With DFT (LDA), we obtain for wolframite-type scandium tantalate (remark: doubtful: it includes the strain energy of another functional's geometry) a formation energy of -3.56 eV per atom. With hybrid DFT (HSE06), we obtain for triclinic As1 Cd3 I1 Mg1 Se2 [No. 1] a formation energy of -0.71 eV per atom. Calculations on orthorhombic Cs2 Pd1 Sb2 [No. 63] with DFT (PBEsol) yield a formation energy of -0.50 eV per atom. With hybrid DFT (HSE06), we obtain for trigonal Al1 O4 W1 [No. 164] a formation energy of -2.07 eV per atom.